compound & symmetry & theory & mean Zn Bader volume [Å^3] & mean C Bader volume [Å^3] & mean S Bader volume [Å^3] & mean O Bader volume [Å^3] & mean F Bader volume [Å^3] \\
\hline
ZnC2S2O6F6 & R-3, No. 148 & r2SCAN+rVV10 & 8.4 & 3.2 & 4.8 & 15.1 & 15.4 \\